DFT results

[rev-vdW-DF2] CH2CHCHCO(a) → CH2CHCH(a) + CO(a) on the iridium (211) surface (remark: this method missed its lab check; the saddle is mainly another motion than the bond's breaking): forward barrier E_a,fwd, referenced to the adsorbed reactant = 0.25 eV, TS energy vs. gas-phase reactant = -3.29 eV
[HSE06 at r2SCAN's lattice] low quartz (SiO2), (C_O + P_Si) complex, charge +1, C1 symmetry, atom: the defect's C, with 1 P and 1 Si as neighbours: Einstein frequency along the stiffest axis (all other atoms fixed) = 1037 cm⁻¹
[r2SCAN + transition-state theory with a kT/h prefactor] non-defect Zn-O bond near the interface of a-InGaZn4O7 covered by a-Al2O3, 0.2 Å into the amorphous Al2O3 from interface 1, total charge 0, reaction: among the atoms of Zn-O + HF, a step that breaks Zn-O, O-H, O-Al, Al-O, Al-O, Al-O, Al-O and F-H and forms Ga-O, O-Al, O-Al, O-Al, Al-O, Al-F, Al-O, Al-O, Al-O, Al-F, Al-O and O-H (remark: one path at one site in one model; a more direct path may be much lower; an end point may not be fully relaxed; more than one step, with one saddle converged; the products have a lower arrangement; not checked against measurements): base-10 logarithm of the reverse rate constant (s⁻¹) including zero-point energy at 125 °C = 3.9, base-10 logarithm of the reverse rate constant (s⁻¹) including zero-point energy at 400 °C = 7.8
[r2SCAN] Cu atom inserted into amorphous Si2N2O, defect charge 0, energetically preferred site of each cell, arithmetic mean over cells (remark: not checked against measurements; a learned potential made the glass; charge or spin leaves the guest in some cells; an electronic state is unsure; the guest binds to a flaw of the glass in some cells): solution energy with bulk copper as the reference state = 2.04 eV, formation energy with μ_Cu set to the energy of an isolated Cu atom = -1.85 eV
[RPBE//rev-vdW-DF2] Sc(Me-amd)Cp2 adsorbed on Al/Sc-terminated Al3Sc(111), Me-amd: N,N'-dimethylacetamidinate (remark: the same calculation in rev-vdW-DF2 missed its lab check): adsorption energy, with more negative values meaning stronger binding = 0.13 eV, formation energy referenced to solid Sc and gas-phase CH4, NH3 and H2 = 15.22 eV
[r2SCAN+rVV10] interstitial vanadium inside the layer in free-standing monolayer 2H-MoTe2 (remark: such values missed their lab check): (0/+1) level relative to the valence band maximum = 0.55 eV, (0/+1) level's depth below the conduction band minimum = 0.62 eV, (+1/0) charge transition level relative to the vacuum level = -4.52 eV, (-1/0) level relative to the valence band maximum = 1.31 eV, (-1/0) level's depth below the conduction band minimum = -0.13 eV, (0/-1) charge transition level relative to the vacuum level = -3.77 eV
[ωB97M-V/SMD//B3LYP-D4 with no outer waters] aqueous conversion of [BaCl(H2O)7]⁺ (distorted dodecahedral, singlet) to [BaCl(H2O)6]⁺ (pentagonal bipyramidal, singlet), mass-balanced with liquid-phase water (remark: not checked against measurements): standard Gibbs free energy change at 25 °C = 0.0 kJ/mol
[LAK on r2SCAN geometries] a-InGaZnO4 at a low density of 5.53 g/cm³, O atom (neighbours Ga at 1.81 Å (which has 3 O), Zn at 1.96 Å (4 O), In at 2.07 Å (5 O); 2.7 Å from the defect) at an O vacancy (charge +1; the missing O was bonded to 2 In, 1 Ga and 1 Zn; nearest metals Zn at 1.7 Å, Ga at 1.9 Å, In at 2.3 Å, In at 2.7 Å and Zn at 3.8 Å) (remark: a learned potential made the glass; this form is never the stable one in HSE06): s-projected atomic spin population (PAW sphere) = 0.003 electrons, on-site p spin magnetisation within the PAW radius = 0.067 electrons
[PBEsol] P21/c monoclinic phase of HfO2 with Ba dopants at 3.12% of cation sites and charge-neutralizing O vacancies at 1.56% of sites, epitaxially strained to the (001) plane of the polar phase at +3% biaxial strain, in its own lowest-energy orientation, single Hf31BaO63 SQS (remark: not checked against measurements): mean static relative permittivity at constant strain = 19.1, static permittivity normal to the film at fixed strain, with its long axis in the film's plane and its twofold axis in the film's plane = 20.7, ⟨ε_∞⟩ = 4.91, minimum principal static dielectric constant (clamped, constant strain) = 16.4, intermediate principal component of the static permittivity tensor (clamped) = 20.0, largest principal low-frequency dielectric constant, clamped (fixed strain) = 20.8
[HSE06] oxygen vacancy close to the interface between amorphous Al2O3 and (-201) β-Ga2O3, 0.8 Å into the β-Ga2O3 from interface 2, at a site bonded to 3 Ga (remark: one site in one model; includes a wider rearrangement of the stack; this method missed its lab check; includes rebonding): mass-weighted distortion ΔQ (+2/0) = 14.9 amu^½ Å
[r2SCAN ΔSCF on r2SCAN+rVV10 geometries] hydroxyl-covered monoclinic HfO2(-111) with OH densities of 2.3 nm⁻² (terminal) and 2.3 nm⁻² (bridging), Si atom (bonded to 3 O and C, and to O of the surface) of intact adsorbed (3-aminopropyl)triethoxysilane, coverage 0.76 × 10¹⁴ cm⁻² (remark: its lab check passed, but had no case like this; partly dissociated, with a bond stretched by over 18%; a bond of the surface opens): Si 2p3/2 XPS binding energy referred to the vacuum level of the surface before adsorption and calibrated to a single measured peak = 106.70 eV
[r2SCAN with semicore states] In-Ga-Zn oxide (amorphous, 10:1:1 metal atomic ratio), O atom (bonded to 3 In and 1 Zn at 2.04 to 2.41 Å), quenched, defect-free, sample ID 3 (remark: such values missed their lab check; a learned potential made the glass): nuclear quadrupole coupling constant C_Q of ¹⁷O = -1.35 MHz
[RPBE on rev-vdW-DF2 geometries] Cu adatom on a free-standing 1H-TaS2 monolayer containing a single top-layer S vacancy (remark: the same calculation in r2SCAN+rVV10 missed its lab check): E_ads at the most favorable site, referenced to the isolated atom, positive for binding = 2.50 eV, transition-state energy relative to the isolated atom, for passage through the sheet = 0.28 eV, energy relative to an adatom on the pristine sheet at its deepest site = -0.04 eV, transition-state energy for passing through the sheet, relative to an adatom on the pristine sheet = 2.73 eV
[ωB97M-V//r2SCAN+rVV10] otherwise H-covered Si(110), reaction SiH3* → SiH* + H2(g) (elimination from an adsorbed fragment; the group's H leaves with one of its own H atoms) at two bonded surface atoms (Ge-SiH3 and Ge-H), 1.25 nm² cell (remark: not checked against measurements): energy barrier = 2.25 eV, backward barrier from the adsorbed products = 0.19 eV
[B2GP-PLYP-D3(BJ)//ωB97X-D3(BJ)] dissociative electron attachment to gas-phase SnHBr2 yielding SnHBr⁻ + Br (remark: not checked against measurements): thermochemical threshold E_th(0 K) = 0.47 eV
[r2SCAN+rVV10] wurtzite GaN with 16.7% La on the cation sublattice, (0001) film, in-plane biaxial strain 0%, a single quasi-random Ga40La8N48 configuration, best (lowest) unconstrained path found for reversing P in 48 f.u. (remark: not checked against measurements): polarization switching barrier = 70.0 meV per formula unit
[r2SCAN-D4//ωB97X-D3(BJ)] the gas-phase ion-pair formation e⁻ + BH(OMe) → B(OMe)⁺ + H⁻ + e⁻ (remark: not checked against measurements): thermochemical threshold E_th(0 K) = 10.63 eV
[PW6B95-D3(BJ)//ωB97X-D3(BJ)] the product complex of the gas-phase ligand exchange TaF5 + Si2H6 → TaHF4 + SiH3SiH2F, singlet (remark: not checked against measurements): H − H(separated reactants) at 298 K = 20.0 kJ/mol
[r2SCAN+rVV10//rev-vdW-DF2] the reaction Ru(EtCp)2* → Ru(cyclo[C(CH2CH3)CCHCHCH])(EtCp)* + H* on Ru(10-15) (remark: the same calculation in rev-vdW-DF2 missed its lab check; the barrier may be too low, as DFT didn't follow the whole path): forward barrier E_a,fwd, referenced to the adsorbed reactant = 0.62 eV, TS energy vs. gas-phase reactant = -3.02 eV
[transition-state theory on rev-vdW-DF2//r2SCAN+rVV10] clean (111) facet of Cu, reaction [C2H3O2]* + Hf(NMe2)4 → NMe2* + [C2H3O2]Hf(NMe2)3* (Hf(NMe2)4 = tetrakis(dimethylamido)hafnium) at a full inhibitor layer of acetic acid (bound by AcOH → C2H3O2* + ½ H2; 6.7 per nm²), 1.48 nm² supercell, gas pressure 10 Pa (remark: not checked against measurements; a lower path may exist; from a constrained structure, not a true saddle; the final products' energy is unknown; with estimated vibrations): log10(r_net / s⁻¹) per site at 150 °C, competing reactions neglected = -36.3, log10(r_net / s⁻¹) per site at 250 °C, competing reactions neglected = -30.4, log10(r_net / s⁻¹) per site at 350 °C, competing reactions neglected = -26.4
[PBEsol] monoclinic (P21/c) Hf0.5Zr0.5O2 where Y and Sc occupy 6.25% and 6.25% of the cation sites and compensating vacancies occupy 3.12% of the O sites, 0 GPa, Hf14Zr14Y2Sc2O62 quasirandom supercell, single configuration (remark: not checked against measurements): ⟨ε_∞⟩ = 4.97
[HSE06] SiO2/Si(001) (model 2), O atom (bonded to 2 Si at 1.62 to 1.64 Å with an angle of 138°; 2.7 Å from the defect's centre; 0.5 Å into the Si from the interface) at interstitial H (charge +1; 2.5 Å into the Si from the interface) in a stack (remark: one small model of the interface): IAO partial charge on O in the ground state = -0.88 e
[r2SCAN] substitutional N at the O site in an amorphous HfO2 stack between TaN(001) electrodes, interface 1, 2.1 Å from the electrode's outermost plane, site bonded to 3 Hf and 1 Ta, 8.0×10¹³ /cm² (remark: one site in one model; only its sign was checked against measurements): ΔΦ_e, positive for increasing effective work function = 0.12 eV
[r2SCAN] In-Ga-Zn oxide (amorphous, 1:3:2 metal atomic ratio), O atom (bonded to 1 In, 1 Ga and 1 Zn; 3.58 Å from the defect) at interstitial H (charge +1; as a hydroxyl; nearest metals Zn at 2.4 Å, Zn at 2.5 Å, In at 2.6 Å, Zn at 2.7 Å and Zn at 3.0 Å) (remark: such values missed their lab check; a learned potential made the glass): nuclear quadrupole coupling constant C_Q of ¹⁷O = 4.14 MHz, electric field gradient asymmetry parameter = 0.26